DFT results

We ran GGA-PBEsol on CoFe (Pm-3m) (in tension along [100], other stresses relaxed) (remark: this method missed its lab check; the functionals may not fail in the same way) and found that its ideal tensile strength (ITS, first local maximum in true stress) is 10.3 GPa and its ideal strength to Young's modulus ratio is 0.065.
We ran RPBE on cubic Al2MgO4 (Fd-3m) (spinel, uniaxial-stress tension along [111]) (remark: the same calculation in r2SCAN missed its lab check) and found that its ideal tensile strength (ITS, first local maximum in true stress) is 37.3 GPa.
When cubic BaF2 (Fm-3m) (CaF2 prototype, tensile axis ∥ [100], all other σij = 0) is calculated with GGA-PBEsol (remark: the same calculation in r2SCAN missed its lab check; in r2SCAN an instability sets in before the peak), the ideal tensile strength (ITS, first local maximum in true stress) is 29.4 GPa.
When cubic AlCo (Pm-3m) (under uniaxial tension along [100], all other stress components relaxed) is calculated with r²SCAN (remark: this method missed its lab check; run without spin, though a magnetic state lies lower at the highest stress; in r2SCAN an instability sets in before the peak), the ideal tensile strength (ITS, first local maximum in true stress) is 48.5 GPa and the ideal strength to Young's modulus ratio is 0.172.
When cubic ZrN (Fm-3m) (under uniaxial tension along [221], all other stress components relaxed) is calculated with RPBE (remark: the same calculation in r2SCAN missed its lab check), the ideal tensile strength (ITS, first local maximum in true stress) is 43.6 GPa.
We ran RPBE on an ordered alloy formed by replacing 1 out of every 16 Cu atoms with Ge in Cu (Fm-3m) (charge-neutral Cu15Ge supercell (Im-3m) under uniaxial tensile stress along [110]) (remark: not checked against measurements; earlier instabilities weren't tested) and found that its ideal tensile strength (ITS, first local maximum in true stress) is 4.09 GPa, its engineering strain at the peak of the tensile stress–strain curve is 7.5 % and its change in ideal tensile strength relative to the pure host is -7.7 %.
When an ordered alloy formed by replacing 1 out of every 16 Ge atoms with In in Ge (Fd-3m) (charge-neutral Ge15In cell with F-43m symmetry, under [111] uniaxial tensile stress, remaining stresses zero) is calculated with GGA-PBEsol (remark: not checked against measurements; earlier instabilities weren't tested), the ideal tensile strength (ITS, first local maximum in true stress) is 11.8 GPa, the engineering strain at the peak of the tensile stress–strain curve is 17.5 % and the change in ideal tensile strength relative to the pure host is -13.2 %.
When the (10-13)[1-210] symmetric tilt grain boundary in hcp Ru (pulled along its normal at 0 K with the lateral lattice held, 44-site bicrystal 2.7 Å across at its narrowest with boundaries 13 Å apart, 450 eV cutoff) is calculated with r²SCAN (remark: not checked against measurements; usually a few % past an instability), the theoretical strength σth (maximum normal stress in tension) is 37.4 GPa.
When Be (P63/mmc) (in tension along [10-10], other stresses relaxed) is calculated with r²SCAN (remark: this method missed its lab check), the ideal tensile strength (ITS, first local maximum in true stress) is 32.7 GPa and the ideal strength to Young's modulus ratio is 0.101.
When trigonal Si3N4 (P31c) (α-Si3N4-type, tension along [10-10] under uniaxial stress) is calculated with HSE06 on r²SCAN geometries (remark: the same calculation in r2SCAN missed its lab check), the ideal strength in tension, estimated at the strain where the r2SCAN stress peaks is 56.5 GPa.
When cubic InAs (F-43m) (uniaxial tension along [111] superimposed on a constant hydrostatic pressure of 4 GPa, other stress components relaxed, stress and strain relative to the hydrostatic state) is calculated with r²SCAN (remark: not checked against measurements), the ideal tensile strength (ITS, first local maximum in true stress) is 15.3 GPa and the engineering strain at the peak of the tensile stress–strain curve is 21.4 %.
When an ordered alloy formed by replacing 1 out of every 16 W atoms with Ta in W (Im-3m) (charge-neutral W15Ta cell with Pm-3m symmetry, uniaxial tensile loading along [100], all other stress components relaxed to zero) is calculated with r²SCAN (remark: not checked against measurements; earlier instabilities weren't tested), the ideal tensile strength (ITS, first local maximum in true stress) is 32.7 GPa and the engineering strain at the peak of the tensile stress–strain curve is 17.5 %.
When orthorhombic Ni2Si (Pnma) (Co2Si prototype, b < a < c setting, [100] tensile loading, other stresses relaxed to zero) is calculated with r²SCAN (remark: this method missed its lab check), the ideal tensile strength (ITS, first local maximum in true stress) is 4.74 GPa and the ideal strength to Young's modulus ratio is 0.032.